formula & system & functional & remark & oxygen-17 quadrupolar coupling C_Q [MHz] \\
\hline
amorphous InGaZnO4 of low density (4.75 g/cm³) & O atom (bonded to 1 In, 1 Ga and 1 Zn at 1.82 to 2.08 Å), defect-free, quenched sample 4 & r2SCAN with semicore states & such values missed their lab check; a learned potential made the glass & 3.67 \\